DFT results

Q: What does PBEsol on r2SCAN geometries give for a Ti vacancy (in the electrode's outer plane; nearest its centre are Ti at 1.6 Å, O at 1.7 Å and N at 2.2 Å) in a stack of amorphous HfO2 between TiN(001) electrodes with 5.2 more O per nm² (remark: atoms' shifts narrowly missed their lab check; one small model of the interface; the stack has a lower, rebuilt form; atoms move off their sites)?
A: The initial-state N 1s BE with the defect minus that without it, for one atom 2.5 Å from the defect center is -0.27 eV, the initial-state Ti 2p BE with the defect minus that without it, for one atom 2.8 Å from the defect center is 0.10 eV, the initial-state Ti 2p BE with the defect minus that without it, for one atom 2.9 Å from the defect center is 0.11 eV, the initial-state Ti 2p BE with the defect minus that without it, for one atom 3.0 Å from the defect center is 0.12 eV, the defect-induced ΔEB(Ti 2p) (initial state, one atom 3.1 Å from the defect center, lower of 2 distinct values there) is -0.04 eV and the defect-induced initial-state Ti 2p binding-energy shift for one atom 3.1 Å from the defect center (higher-valued of 2 site types at that distance) is 0.07 eV.